Calculated properties

Ga2Al2NP3 (P3m1), neutral P-on-Ga antisite (next to 1 N), 32-atom cell, from the pure elements by PBEsol (remark: doubtful) → defect formation energy 1.7 eV
AgInGeO4 (#82), neutral vacant Ge site (Va_Ge), relative to the pure elements, supercell of 28 atoms by r2SCAN → defect formation energy 9.3 eV
Co5Ni2Ga (#38), neutral Ni-on-Co antisite (Ni_Co) (site 1 of 3), relative to the pure elements, supercell of 32 atoms by r2SCAN+rVV10 (remark: doubtful: it includes the strain energy of another functional's geometry) → defect formation energy 0.0 eV
Ga8PAs4Sb3 (#8), neutral vacant Sb site (Va_Sb) (site 3 of 3), relative to the pure elements, supercell of 32 atoms by PBEsol+D3(BJ) (remark: doubtful: it includes the strain energy of another functional's geometry) → defect formation energy 2.8 eV
Ni3CuAl4 (#229), neutral Al-on-Cu antisite (Al_Cu), relative to the pure elements, supercell of 32 atoms by PBEsol → defect formation energy 1.1 eV
HfPTe (#12), neutral vacant Te site (Va_Te), relative to the pure elements, supercell of 30 atoms by r2SCAN+SOC (remark: doubtful: it includes the strain energy of another functional's geometry) → defect formation energy 2.5 eV
Rh5Ga2Ge (#55), neutral vacant Ga site (Va_Ga), relative to the pure elements, supercell of 32 atoms by PBEsol → defect formation energy 3.4 eV
Mo3VS6Se2 (#187), neutral vacant Se site (Va_Se), relative to the pure elements, supercell of 36 atoms by r2SCAN+rVV10 → defect formation energy 1.5 eV